Simulation summary

Sc3SbSe2 (space group C2/c) | r²SCAN+rVV10 | total magnetic moment per atom 0.00 Bohr magnetons per atom
triclinic InMoO3 (space group P-1) | r²SCAN+U | volume 13.4 Å3/atom
Ti3GeO8 (space group C222), gap: own | MPB, on r²SCAN with the gap of HSE06 | shortest wavelength with anomalous dispersion in a waveguide 652 nm
triclinic Sr4SnN4 (space group P-1) | r²SCAN+U | total magnetic moment per atom 0.00 Bohr magnetons per atom